According to PBE+D3(BJ), Sn2PbSi2Ge5 in C2 (remark: doubtful: it includes the strain energy of another functional's geometry) has an excess enthalpy over a mechanical mixture of C2 Sn₂Si₃Ge₅ and C2 Sn₂Pb₃Ge₅ of 8.629 meV atom⁻¹.